| Formula | System | Functional | Remark | Binding energy to the surface (negative if bound) [eV] |
|---|---|---|---|---|
| RuCl4 adsorbed on Ru(0001) precovered with 15.7 Zn per nm² | 1.02 nm² cell | optB88-vdW//rev-vdW-DF2 | the same calculation in rev-vdW-DF2 missed its lab check on clean surfaces | -3.83 |
| Mo(N(CH3)2)4 adsorbed on Mo(321) precovered with 10.8 O per nm² | 1.67 nm² cell | rev-vdW-DF2 | this method missed its lab check on clean surfaces; the layer rearranges into a higher form than its reference, and a lower one may exist | -3.23 |